First-principles data

rev-vdW-DF2 predicts that a sheet of WS3 (P4/ncc) (2 layers) has an ionization potential of 5.95 eV.